[Ag(C3H4N2)(H2O)2]⁺ cation in water, trigonal planar, singlet, ligand bound by 1 ring N, protonated at ring N; ligand, in any protonation state: pyrazole; ωB97M-V/SMD//B3LYP-D4 with 12 explicit outer waters; combined IAO charge of all outer-sphere H2O molecules: 0.25 e
[Ti(PO4)(OH)3(H2O)]2− in water, octahedral, singlet, ligand bound by 2 phosphoryl O; ligand, in any protonation state: phosphate; ωB97M-V/SMD//B3LYP-D4 with 12 explicit outer waters; combined IAO charge of all outer-sphere H2O molecules: -0.40 e
[Sr(HPO4)(H2O)7](aq), square antiprismatic, singlet, ligand bound by 1 phosphoryl O, protonated at phosphoryl O; ligand, in any protonation state: phosphate; ωB97M-V/SMD//B3LYP-D4 with 12 explicit outer waters; combined IAO charge of all outer-sphere H2O molecules: -0.08 e
[Cu(C3H3NS)(H2O)5]²⁺(aq), octahedral, doublet, ligand bound by 1 ring N; ligand, in any protonation state: thiazole; ωB97M-V/SMD//B3LYP-D4 with 12 explicit outer waters; combined IAO charge of all outer-sphere H2O molecules: 0.49 e
[Co(C3H4N2)2(H2O)4]²⁺(aq), octahedral, quartet, ligand bound by 2 ring N, protonated at ring N ×2; ligand, in any protonation state: imidazole; ωB97M-V/SMD//B3LYP-D4 with 12 explicit outer waters; combined IAO charge of all outer-sphere H2O molecules: 0.41 e
[Mg(H2PO4)(H2O)5]⁺ cation in water, octahedral, singlet, ligand bound by 1 phosphoryl O, protonated at phosphoryl O ×2; ligand, in any protonation state: phosphate; ωB97M-V/SMD//B3LYP-D4 with 12 explicit outer waters; combined IAO charge of all outer-sphere H2O molecules: 0.39 e
[Si(C6H5O7)(OH)3]2− in water, trigonal bipyramidal, singlet, ligand bound by 1 alcohol O and 1 carboxyl O, protonated at carboxyl O; ligand, in any protonation state: citrate; ωB97M-V/SMD//B3LYP-D4 with 12 explicit outer waters; combined IAO charge of all outer-sphere H2O molecules: -0.38 e
aqueous [Fe(NH2OH)2(H2O)4]²⁺, octahedral, quintet, ligand bound by 2 O on N, protonated at amine N ×2; ligand, in any protonation state: hydroxylamine; ωB97M-V/SMD//B3LYP-D4 with 12 explicit outer waters; combined IAO charge of all outer-sphere H2O molecules: 0.35 e
[Fe(C2HO4)(H2O)5]²⁺(aq), octahedral, sextet, ligand bound by 1 carboxyl O, protonated at carboxyl O; ligand, in any protonation state: oxalate; ωB97M-V/SMD//B3LYP-D4 with 12 explicit outer waters; combined IAO charge of all outer-sphere H2O molecules: 0.89 e
[Pt(CH3N5)(OH)(H2O)2]⁺ cation in water, square planar, singlet, ligand bound by 1 ring N, protonated at ring N; ligand, in any protonation state: 5-aminotetrazolate; ωB97M-V/SMD//B3LYP-D4 with 12 explicit outer waters; combined IAO charge of all outer-sphere H2O molecules: 0.31 e
triply charged cation [Fe(C2H3N3)(H2O)5]³⁺ in water, octahedral, sextet, ligand bound by 1 ring N, protonated at ring N; ligand, in any protonation state: 1,2,3-triazole; ωB97M-V/SMD//B3LYP-D4 with 12 explicit outer waters; combined IAO charge of all outer-sphere H2O molecules: 0.92 e
aqueous [Co(C2H7NO)(H2O)4]²⁺, octahedral, quartet, ligand bound by 1 alcohol OH and 1 amine N, protonated at coordinated alcohol O; ligand, in any protonation state: ethanolamine; ωB97M-V/SMD//B3LYP-D4 with 12 explicit outer waters; combined IAO charge of all outer-sphere H2O molecules: 0.42 e
[CeF6]³⁻ anion in water, six-coordinate octahedral, total spin 1/2; ωB97M-V/SMD//B3LYP-D4 with 12 explicit outer waters; combined IAO charge of all outer-sphere H2O molecules: -0.81 e
[Sn(H3SiO4)(H2O)3]⁺ cation in water, seesaw, singlet, ligand bound by 1 O, protonated at O ×3; ligand, in any protonation state: silicate; ωB97M-V/SMD//B3LYP-D4 with 12 explicit outer waters; combined IAO charge of all outer-sphere H2O molecules: 0.47 e
[ZrCl6]2− in water, octahedral structure, 2S + 1 = 1; ωB97M-V/SMD//B3LYP-D4 with 12 explicit outer waters; combined IAO charge of all outer-sphere H2O molecules: -0.22 e
[TeO2(HO2)(OH)3]2− in water, octahedral, singlet, ligand bound by 1 O, protonated at O; ligand, in any protonation state: peroxide; ωB97M-V/SMD//B3LYP-D4 with 12 explicit outer waters; combined IAO charge of all outer-sphere H2O molecules: -0.57 e
[WO(O2)2(H2O)2](aq), pentagonal bipyramidal, singlet, ligand bound by 4 O; ligand, in any protonation state: peroxide; ωB97M-V/SMD//B3LYP-D4 with 12 explicit outer waters; combined IAO charge of all outer-sphere H2O molecules: 0.23 e
[Si(C3H5O3)(OH)3](aq), tetrahedral, singlet, ligand bound by 1 alcohol O, protonated at carboxyl O; ligand, in any protonation state: L-lactate; ωB97M-V/SMD//B3LYP-D4 with 12 explicit outer waters; combined IAO charge of all outer-sphere H2O molecules: 0.10 e
aqueous [RuF2(H2O)4]²⁺, octahedral, triplet; ωB97M-V/SMD//B3LYP-D4 with 12 explicit outer waters (remark: a structure keeps a stray imaginary mode); combined IAO charge of all outer-sphere H2O molecules: 0.73 e
aqueous [Ru(CN)(H2O)5]²⁺, octahedral, doublet, ligand bound by 1 C; ligand, in any protonation state: cyanide; ωB97M-V/SMD//B3LYP-D4 with 12 explicit outer waters; combined IAO charge of all outer-sphere H2O molecules: 0.84 e
triply charged cation [Co(C3H4N2)(H2O)5]³⁺ in water, octahedral, quintet, ligand bound by 1 ring N, protonated at ring N; ligand, in any protonation state: imidazole; ωB97M-V/SMD//B3LYP-D4 with 12 explicit outer waters (remark: a ligand is largely a radical, so the oxidation state is only formal; a species may have a lower form); combined IAO charge of all outer-sphere H2O molecules: 0.70 e
monoanion [MoO2(C2H2O3)(OH)(H2O)]⁻ in water solution, octahedral, singlet, ligand bound by 1 alcohol O and 1 carboxyl O; ligand, in any protonation state: glycolate; ωB97M-V/SMD//B3LYP-D4 with 12 explicit outer waters; combined IAO charge of all outer-sphere H2O molecules: -0.15 e
[Fe(C2H4NO2)2(H2O)2]⁺ cation in water, octahedral, sextet, ligand bound by 2 amine N and 2 carboxyl O; ligand, in any protonation state: glycinate; ωB97M-V/SMD//B3LYP-D4 with 12 explicit outer waters; combined IAO charge of all outer-sphere H2O molecules: 0.29 e
[WO2(C2HO4)(C2H2O4)(OH)(H2O)](aq), octahedral, singlet, ligand bound by 2 carboxyl O, protonated at carboxyl O ×3; ligand, in any protonation state: oxalate; ωB97M-V/SMD//B3LYP-D4 with 12 explicit outer waters (remark: a species may have a lower form); combined IAO charge of all outer-sphere H2O molecules: 0.29 e
[In(C8H5O4)(OH)(H2O)4]⁺ cation in water, octahedral, singlet, ligand bound by 1 carboxyl O, protonated at carboxyl O; ligand, in any protonation state: phthalate; ωB97M-V/SMD//B3LYP-D4 with 12 explicit outer waters; combined IAO charge of all outer-sphere H2O molecules: 0.41 e
[Co(CH2N5)(OH)(H2O)3](aq), trigonal bipyramidal, quartet, ligand bound by 1 ring N; ligand, in any protonation state: 5-aminotetrazolate; ωB97M-V/SMD//B3LYP-D4 with 12 explicit outer waters; combined IAO charge of all outer-sphere H2O molecules: -0.11 e
aqueous [Hf(C3H6NO2)(OH)3(H2O)], octahedral, singlet, ligand bound by 1 amine N and 1 carboxyl O; ligand, in any protonation state: β-alaninate; ωB97M-V/SMD//B3LYP-D4 with 12 explicit outer waters; combined IAO charge of all outer-sphere H2O molecules: -0.09 e
[MnF2(H2O)4](aq), octahedral sextet, five unpaired electrons; ωB97M-V/SMD//B3LYP-D4 with 12 explicit outer waters; combined IAO charge of all outer-sphere H2O molecules: 0.06 e
[PtCl3(OH)3]2− in water, octahedral structure, 2S + 1 = 1; ωB97M-V/SMD//B3LYP-D4 with 12 explicit outer waters; combined IAO charge of all outer-sphere H2O molecules: -0.50 e
[MnF(H2O)5]²⁺(aq), octahedral, S = 2; ωB97M-V/SMD//B3LYP-D4 with 12 explicit outer waters; combined IAO charge of all outer-sphere H2O molecules: 0.80 e
[HfF6]2− in water, octahedral structure, 2S + 1 = 1; ωB97M-V/SMD//B3LYP-D4 with 12 explicit outer waters; combined IAO charge of all outer-sphere H2O molecules: -0.37 e
[Mg(NH3)(OH)(H2O)4]⁺ cation in water, octahedral structure, 2S + 1 = 1; ωB97M-V/SMD//B3LYP-D4 with 12 explicit outer waters; combined IAO charge of all outer-sphere H2O molecules: 0.06 e